DFT results

Task: estimate the rev-vdW-DF2//r2SCAN+rVV10 result for the reaction O-H* + Ga(NMe2)3 → O-Ga(NMe2)2* + HNMe2 (first ligand exchange) on hydroxylated monoclinic HfO2(-111) with 2.3 terminal and 2.3 bridging OH/nm² (1.31 nm² cell) (remark: r2SCAN+rVV10 missed its lab check on barriers; the reference surface relaxed to a lower form; the surface rearranged as it relaxed).
Answer: activation barrier (from the adsorbed state) 0.49 eV, transition-state energy (relative to the separated reactants) -2.18 eV, reverse barrier (from the adsorbed products) 1.00 eV and overall barrier (largest rise from any state to a later one, desorption included) 0.73 eV

Q: What does LAK on r2SCAN geometries give for S-doped 4H-SiC (P6₃mc, 1.56% of Si sites substituted, 7.6×10²⁰ cm⁻³) (periodic array of neutral dopants, site beside 4 C (hexagonal), at the undoped r2SCAN lattice, site symmetry m, no spin-orbit coupling) (remark: not checked against measurements; another form is close in energy, and other methods may prefer it; one dopant per cell can't show mixed charge states)?
A: The number of free carriers per dopant in the host's bands is 0.00.

Q: What does TASK give for a vacant Al site close to the coherent, pseudomorphic Al0.5Ga0.5N/GaN(0001) interface (6.0 Å into the Al0.5Ga0.5N from interface 2, the N face, (000-1), of GaN against Al0.5Ga0.5N, at a site bonded to 4 N) (remark: one site in one model; a broken-symmetry spin state; the same calculation in HSE06 missed its lab check)?
A: The effective correlation energy U (charge 0) is 0.84 eV.

Task: estimate the DFT (PBEsol) result for the band of the bend of OH bonded to Zr (mixed with the motion of the slab's own bonds; torsion of OH bonded to Si; one mode per cell) at the reacting site before the step Zr-O-H* + HfCl4 → Zr-O-HfCl3* + HCl (earlier: ZrCl4 binds at O-H and loses Cl as HCl, then H2O replaces the grafted group's Cl with OH, releasing HCl (three times)) on α-cristobalite SiO2(101) with 4.9 single silanols per nm² (1.6 nm² cell) (remark: not checked against measurements; less sure, as it couples to atoms that were held; rough, from few k-points).
Answer: infrared intensity (per cell, summed over both in-plane directions) 850 km/mol

Q: What does TASK on r2SCAN+rVV10 geometries give for 2H-MoTe2 (P63/mmc) with Ta on 4.17% of the Mo sites (5.4×10²⁰ cm⁻³) (bulk layered crystal, periodic array of neutral dopants, at the undoped r2SCAN+rVV10 lattice, no spin-orbit coupling) (remark: the same calculation in HSE06 missed its lab check; the sampled k-points may miss some valleys)?
A: The rise of the absorption edge is 0.048 eV.

Q: What does rev-vdW-DF2//r2SCAN+rVV10 give for Ti(OiPr)4 adsorbed on bare β-Si3N4(0001) (coverage 0.67 per nm², intact) (remark: not checked against measurements; the surface is metastable, as it has a lower form)?
A: The adsorption energy (negative if bound) is -5.50 eV.

Q: What does DFT (r2SCAN) give for an In atom (bonded to 5 O; 3.34 Å from the defect) at an O vacancy with one H 3.1 Å away (charge -1; as H on metal; the missing O was bonded to 4 In; the metals nearest to the vacant site are In at 1.7 Å, In at 1.9 Å, In at 2.2 Å, In at 3.1 Å and In at 3.7 Å) in amorphous In-Ga-Zn-O (In:Ga:Zn = 10:1:1) (remark: such values missed their lab check, which had only other elements; a learned potential made the glass; it may ionize in a larger cell; metals trap two of the electrons, and in HSE06 such forms are almost never as stable as charge +1)?
A: The quadrupole coupling C_Q of ¹¹⁵In is -213 MHz and the field-gradient asymmetry η is 0.40.

Task: estimate the r2SCAN+rVV10 result for the etch step (*GeH)(*Si)2Si(OH) + HF(g) → (*Si)2SiF(OH) + *GeH2 (HF breaking the Si-Ge dimer bond) on Si0.5Ge0.5(100): OH on each dimer Si, H on each dimer Ge, on alternate sides of the row (at a site where one Si atom starts bonded to O at 1.66, Si at 2.35, Si at 2.37, Ge at 2.47 Å, 1.22 nm² cell) (remark: not checked against measurements; one random arrangement of the alloy).
Answer: adsorption energy before reaction (negative if bound) -0.69 eV and reaction energy (from the separated reactants to the product) -1.57 eV

Q: What does optB88-vdW//rev-vdW-DF2 give for ring fragment cyclo[C(CH3)(Si)CHCHCHCH] on Si-terminated ZrSi2(021), axes c < a < b (remark: the same calculation in rev-vdW-DF2 missed its lab check)?
A: The formation energy (against CH4(g), SiH4(g) and H2(g)) is 5.34 eV.

Task: estimate the rev-vdW-DF2 result for the band of the antisymmetric C-H stretch of CH3 bonded to C (3 modes per cell) at the reacting site after the step AlMe2(OiPr) → AlMe(OiPr)* + Me* on bare Ru(0001) (1.0 nm² cell) (remark: such values missed their lab check in r2SCAN+rVV10; the product may have lower forms).
Answer: harmonic wavenumber (intensity-weighted mean) 3020 cm-1

Task: estimate the HSE06 ΔSCF on r2SCAN+rVV10 geometries result for a Cl atom (bonded to Si) of intact adsorbed SiCl4 on AlN(0001), with three F for every four top Al atoms (coverage 1.00 per nm²) (remark: not checked against measurements; the slab has an unscreened polarization field; at best metastable, as a reacted form is lower; a bond of the surface opens).
Answer: core-level Cl 2p3/2 binding-energy shift (relative to Cl bonded to Si in gaseous SiCl4) 0.28 eV

Task: estimate the HISS result for a Ge vacancy near the interface of a HfO2/SiO2 bilayer on Si0.5Ge0.5(001) strained to match Si (1.7 Å into the Si0.5Ge0.5 from interface 1, the upper (001) face of Si0.5Ge0.5 against SiO2, at a site bonded to 4 Si) (remark: one site in one model; shallow levels aren't counted; includes a wider rearrangement of the stack).
Answer: stable charge with the Fermi level at the VBM of Si0.5Ge0.5 0.00 e and stable charge with the Fermi level at the CBM of Si0.5Ge0.5 -1 e

Task: estimate the PBE0-D3(BJ)/SMD//B3LYP-D4 result for aqueous Si-O scission with the H3PO4/H3O⁺ pair as the etchant (Si(OSiH3)(OH)2-OH cluster for SiO2) (3 further explicit waters, etchant at 1 mol/L, its parts already together, associative path) (remark: this method missed its lab check; the change with temperature is unreliable).
Answer: log10 of the Eyring rate per bond in s⁻¹ (80 °C, 1 mol/L of preassociated etchant) 1.1 and log10 of the Eyring rate per bond in s⁻¹ (160 °C, 1 mol/L of preassociated etchant) 1.3

Q: What does HISS give for the (V_O + C_O) complex in β-Ga2O3 (on the O site with 4 Ga neighbours at a mean 2.01 Å and the O site with 3 Ga neighbours at a mean 1.87 Å, net spin 1 μB at charge -1 and 0 μB at charge -2, in a metastable form at charge -1) (remark: one charge is never the lowest (negative U))?
A: The mass-weighted displacement ΔQ between the charge states (-1/-2) is 2.48 amu^½ Å and the largest displacement of an atom between the charge states (-1/-2) is 0.17 Å.

Task: estimate the r2SCAN+rVV10 result for the reaction AsH* → As* + H* (decomposition of an adsorbed fragment; the group's H moves to a surface Ge atom that is two bonds from its site) bridging the two atoms of one dimer (Ge and Ge) on otherwise clean Ge(001)-2×1 (2.56 nm² cell).
Answer: zero-point correction to the activation barrier -0.07 eV and zero-point correction to the reaction energy -0.01 eV

Task: estimate the rev-vdW-DF2 result for an ordered monolayer of the thiol C11H25NS (R-SH → RS* + H*, R = 11-aminoundecyl, H* on a surface anion) on uncoated wurtzite-phase ZnO (10-10) (3.98 molecules per nm², 2 per cell) (remark: this kind of calculation missed its lab check; such changes were mostly too negative).
Answer: change in work function on coating (the step in the vacuum level, with no band bending) -0.30 eV

Q: What does HISS give for Mg_Sn in rutile SnO2 [P42/mnm] (net spin 1 μB at charge -1 and 0 μB at charge -2) (remark: this method missed its lab check)?
A: The transition level above valence band (-1/-2) is 1.89 eV and the transition level below conduction band (-1/-2) is 2.16 eV.

Q: What does r2SCAN molecular dynamics give for one impact of a neutral 25 eV Ar atom on single free-standing layer of hexagonal BN (incident along the normal, on a line that passes 0.71 Å from B at the top and 0.73 Å from N at the top, slab at 0 K, depths below the host's highest atom, negative above it) (remark: one trajectory, not a mean)?
A: The distance from the projectile to its nearest atom (at 81.5 fs) is 2.89 Å and the distance from the projectile to its nearest atom (at 110.1 fs) is 3.11 Å.

Task: estimate the HISS result for Fe_Si in 4H-SiC [P63mc] (on the hexagonal site of Si, net spin 3 μB at charge +1 and 4 μB at charge 0) (remark: the spin is unsure; such values missed their lab check).
Answer: emission width at 0 K (electron capture at charge +1) 0.38 eV

Task: estimate the RPBE ΔSCF on r2SCAN+rVV10 geometries result for an O atom (bonded to C and Si; O-C 1.44 Å, O-Si 1.61 Å; one of 2 alike) of intact adsorbed Si(OEt)4 on pristine Al(111) (coverage 0.91 per nm²) (remark: not checked against measurements; the hole is probably overscreened in this small cell).
Answer: core-level O 1s binding-energy shift (relative to O bonded to C and Si in gaseous Si(OEt)4, after adding the adsorbate-free surface's work function) 0.05 eV

Task: estimate the rev-vdW-DF2 result for an ordered monolayer of the phosphonic acid C12H24F3O3P (R-PO(OH)2 → RPO3H* + ½ H2, R = 12,12,12-trifluorododecyl) on pristine TiN(100) (4.48 molecules per nm², 2 per cell) (remark: this kind of calculation missed its lab check; such changes were mostly too negative).
Answer: change in work function on coating 2.28 eV

Q: What does LAK on r2SCAN geometries give for a Zn atom (bonded to 4 O; 2.87 Å from the defect) at an O vacancy (charge 0; the missing O was bonded to 2 In and 1 Ga; nearest metals Ga at 1.5 Å, In at 2.4 Å, In at 2.5 Å, Zn at 2.9 Å and Ga at 2.9 Å) in amorphous In-Ga-Zn-O (In:Ga:Zn = 2:3:1) (remark: such values missed their lab check; a learned potential made the glass)?
A: The quadrupole coupling C_Q of ⁶⁷Zn is 17.3 MHz.

Task: estimate the PBEsol with a finer k-mesh on r2SCAN+rVV10 geometries result for an MFM capacitor at V = 0 (film: Pca21 ZrO2 (001), both electrodes: Mo (110)) (8 cation planes thick, bcc Mo strained to fit the film, abrupt single-domain model, polarization counted from cubic fluorite, with 1/2 N added for each outermost cation at its top interface, polarized away from the top interface) (remark: the same calculation in HSE06 missed its lab check).
Answer: electron barrier (interface that the polarization points away from) 1.27 eV, electron barrier (interface that the polarization points toward) 1.24 eV, hole barrier (interface that the polarization points away from) 2.59 eV and hole barrier (interface that the polarization points toward) 2.62 eV

Task: estimate the DFT (r2SCAN) result for an O atom (bonded to 1 In and 2 Ga; 3.04 Å from the defect) at an O vacancy (charge +2; the missing O was bonded to 1 In and 2 Ga; nearest metals Ga at 2.1 Å, Ga at 2.4 Å, Ga at 2.8 Å, In at 3.2 Å and Ga at 3.4 Å) in amorphous indium-gallium oxide (1:2 In:Ga) (remark: not checked against measurements; a learned potential made the glass; includes a lasting rearrangement of the glass; without the cell's charged background, about 0.2 eV higher per unit of positive charge; with the core hole its sign may differ).
Answer: initial-state O 1s binding-energy shift (relative to its element's mean in the defect-free film) 0.19 eV and initial-state O 1s binding-energy shift (relative to the same atom without the defect) -0.02 eV